Simulation summary

[r2SCAN] Co2MnV (No. 225): a-axis length = 5.747 Å, ρ_calc = 7.828 g cm⁻³, average nearest-neighbour interatomic distance = 2.489 Å, mean separation ⟨d⟩ between vanadium and its 8 closest neighbors = 2.489 Å